First-principles data

[GGA-PBE] WGeSi(001) surface in C2/m, no. 12, t_film = 18.3 Å: surface energy = 1.3 J/m2
[MEAM (force field)] MnFe6 in C2/m, (100) surface, 8.7 Å film: surface energy = 2.5 J/m2
[vdW-DF-cx] CuPt-ordered InGaSb₂(112̄0) surface in R3m, no. 160, t_film = 4.5 Å (remark: doubtful: it includes the strain energy of another functional's geometry): surface energy = 0.5 J/m2
[MACE-MPA-0 (machine-learned potential)] vacancy-ordered double perovskite caesium hexachloromolybdate(IV), (111) facet, t_film = 6.1 Å: surface energy = 0.0 J/m2
[revPBE+D3(BJ)] Ag₂Cu₃Al₅(010) surface in C2/m, no. 12, t_film = 4.1 Å (remark: doubtful: it includes the strain energy of another functional's geometry): surface energy = 1.8 J/m2
[GGA-PBE] SnGeSSe in Pmc21, (110) surface, 5.8 Å film (remark: doubtful: it includes the strain energy of another functional's geometry): surface energy = 0.2 J/m2
[LDA] PbGeSSe(010) surface in Pmn2₁, no. 31, t_film = 11.5 Å (remark: doubtful: it includes the strain energy of another functional's geometry): surface energy = 0.2 J/m2
[GGA-PBEsol] B20 CoGe in P213, (001) surface, 6.8 Å film: surface energy = 1.6 J/m2
[PET-MAD-S 1.6 (machine-learned potential)] magnesium germanium nitride(112̄0) surface in R3m, no. 160, t_film = 6.4 Å: surface energy = 1.4 J/m2
[PET-MAD-S 1.6 (machine-learned potential)] hcp elemental ruthenium(0001) surface in P6₃/mmc, no. 194, t_film = 6.4 Å: surface energy = 2.8 J/m2
[revPBE] zinc metasilicate(100) surface in C2/m, no. 12, t_film = 14.9 Å (remark: doubtful: it includes the strain energy of another functional's geometry): surface energy = 1.5 J/m2
[GGA-PBEsol] Ga₃As₂Sb(100) surface in I4̄m2, no. 119, t_film = 4.1 Å: surface energy = 0.5 J/m2
[PET-OMAD-S (machine-learned potential)] Pb₅S₄Se(100) surface in I4/mmm, no. 139, t_film = 8.3 Å: surface energy = 0.3 J/m2
[GGA-PBE] HfTiSi₂(010) surface in P2₁/m, no. 11, t_film = 5.5 Å (remark: doubtful: it includes the strain energy of another functional's geometry): surface energy = 1.9 J/m2
[GGA-PBE] L10 iron platinum(110) surface in P4/mmm, no. 123, t_film = 9.5 Å (remark: doubtful: it includes the strain energy of another functional's geometry): surface energy = 2.2 J/m2
[MACE-MPA-0 (machine-learned potential)] pyrite-type platinum diantimonide(001) surface in Pa3̄, no. 205, t_film = 6.5 Å: surface energy = 0.6 J/m2
[LDA (VWN)] Ru₂Rh(001) surface in C2/c, no. 15, t_film = 10.6 Å (remark: doubtful: it includes the strain energy of another functional's geometry): surface energy = 3.1 J/m2
[PET-MAD-S 1.6 (machine-learned potential)] FeSi-type osmium monosilicide(001) surface, t_film = 7.2 Å: surface energy = 3.0 J/m2
[GGA-PBEsol] BaSrHfZrO₆(100) surface in I4̄, no. 82, t_film = 5.9 Å (remark: doubtful: it includes the strain energy of another functional's geometry): surface energy = 1.1 J/m2
[GGA-PBEsol] Au2Ag in Immm, (010) surface, 4.1 Å film: surface energy = 1.2 J/m2
[PET-OMat-S (machine-learned potential)] cobalt monoaluminide(101̄0) surface in R3̄m, no. 166, t_film = 4.6 Å: surface energy = 1.6 J/m2
[LDA] MgNiO₂(112̄0) surface in R3̄m, no. 166, t_film = 7.5 Å (remark: doubtful: it includes the strain energy of another functional's geometry): surface energy = 2.3 J/m2
[WC] Ti3CN2 in Immm, (001) surface, 13.6 Å film (remark: doubtful: it includes the strain energy of another functional's geometry): surface energy = 3.0 J/m2
[GGA-PBE] InAlN₂(112̄0) surface in P3m1, no. 156, t_film = 6.6 Å (remark: doubtful: it includes the strain energy of another functional's geometry): surface energy = 1.4 J/m2